Simulation summary

The etch step (*Ge)2GeH2 + H(g) → (*Ge)GeH3 + *Ge• (H• breaking the Ge-Ge back bond; once the site has reacted with 1 H2) on (100) germanium with a 2×1 dimer reconstruction and every dimer atom singly H-terminated (simulation cell of 1.28 nm²) was studied in r2SCAN+rVV10, where its change in the cell's outward dipole (with the products adsorbed, from the surface before the step) equals -0.03 e Å. Within r2SCAN+rVV10, the reaction Sn-O-H* + SiMe3(NMe2) → Sn-O-SiMe3* + HNMe2 (next cycle's ligand exchange; following O-H* + SnCl4 → O-SnCl3* + HCl and then O-SnCl3* + H2O → O-SnCl2(OH)* + HCl and then O-SnCl2(OH)* + H2O → O-SnCl(OH)2* + HCl and then O-SnCl(OH)2* + H2O → O-Sn(OH)3* + HCl; the grafted Sn is bonded to one O and one OH of the surface) on α-cristobalite SiO2(101) with 4.9 single silanols per nm² (1.63 nm² cell) (remark: the reference surface relaxed to a lower form; the saddle covers only a later part of the step; the starting fragment isn't quite the equation's) is found to have a change in the cell's outward dipole (at the transition state, from the surface before the step) of 0.17 e Å.